Computed values

At the PBEsol level, Ca₅MgTe₅S (#8) (-1.5% isotropic strain within the (100) plane) shows a hole mass (harmonic mean over directions) of 0.353 m_e, an energy relative to the unstrained cell of 3.389 meV/atom and a mean in-plane stress, positive in tension of -1.208 GPa.
At the r²SCAN level, Sn₆Ge₅Si₅ (#156) ((0001)-plane biaxial strain: +2%, cell clamped out of plane) shows an energy relative to the unstrained cell of 9.703 meV/atom and a mean in-plane stress, positive in tension of 2.955 GPa.